Calculated properties

mBEEF run on Mn2IrCo3Ga2 in P-4m2 finished: calculated VBM–CBM gap = 0.00 eV
DFT-PBEsol run on Al2Ir2MnNiTi2 in P-4m2, #115 finished: calculated VBM–CBM gap = 0.00 eV
DFT-HSE06 run on Ag4AuZn4 in I4/mmm, #139 finished: calculated VBM–CBM gap = 0.00 eV
HSE12 run on Pd3In in Pm-3m finished: calculated VBM–CBM gap = 0.00 eV
TASK run on GaIn5N3Sb3 in Pmm2, #25 finished: calculated VBM–CBM gap = 0.00 eV
TASK run on Ag2SiS2Se in Imm2 finished: calculated VBM–CBM gap = 1.33 eV
mBJ run on C6H2B2Cl2S4 in P-1, at 2 GPa finished: calculated VBM–CBM gap = 3.80 eV
optPBE-vdW run on 1T-ZrTe2 in P-3m1 finished: calculated VBM–CBM gap = 0.00 eV
DFT-HSE06 run on MoTa in Fd-3m, #227, lattice parameters set to WMo values finished: calculated VBM–CBM gap = 0.00 eV
DFT-r2SCAN run on Ag2Mg2Sr in I4/mmm, #139, lattice parameters set to SrMg2Zn2 values finished: calculated VBM–CBM gap = 0.00 eV
DFT-PBEsol run on ordered Hf3Te0.75S0.25 in P1, #1, under biaxial strain of +1.2% in the (001) plane finished: calculated VBM–CBM gap = 0.00 eV
HSE12 run on ordered Ba0.5Ca0.5Mn4As2 in P2/m, #10 finished: calculated VBM–CBM gap = 0.00 eV